Computed values

DFT (LDA) run on CoTiTe in F-43m, cubic finished: V/N = 16 A^3/atom